C8H8OS2 (P-1, #2), (001) in-plane biaxial strain of +0.5%; r²SCAN+D3(BJ); electron band mass: 4.63 m0